Calculated properties

Calculations on a substitutional Be impurity at the Ga site in wurtzite gallium(III) nitride (charge -1, C3v symmetry, local vibrational mode: the highest of 2, 2-fold degenerate, in a phonon gap) with r²SCAN yield a proportion of the vibrational mode's kinetic energy localised on the beryllium of the defect of 0.29, a mode kinetic energy fraction on N at 1.82 Å from the defect Be atom (higher value of 2 such neighbors) of 0.17, a proportion of the vibrational mode's kinetic energy carried by an N neighbour 1.82 Å away from the Be of the defect (lesser share of 2 such neighbours) of 0.16, a mode kinetic energy fraction on N at 1.83 Å from the defect Be atom (higher value of 2 such neighbors) of 0.16 and a proportion of the vibrational mode's kinetic energy carried by an N neighbour 1.83 Å away from the Be of the defect (lesser share of 2 such neighbours) of 0.03.